Simulation summary

According to DFT (r2SCAN), NiPdZn6 (P4/mmm) has a width of hyperbolic range of 0.00 eV and a mean interband ε2 from 800 to 2500 nm of 11.
According to DFT (r2SCAN), RhPd2Be3 (P4/mmm) has a width of hyperbolic range of 0.00 eV and a mean interband ε2 from 800 to 2500 nm of 19.
At the r2SCAN+rVV10 level, La4AsS3 (I4/mmm) shows a width of hyperbolic range of 0.00 eV and a mean interband ε2 from 800 to 2500 nm of 1.6.
According to DFT (r2SCAN), IrTiCa (No. 129) has a width of hyperbolic range of 0.00 eV and a mean interband ε2 from 800 to 2500 nm of 20.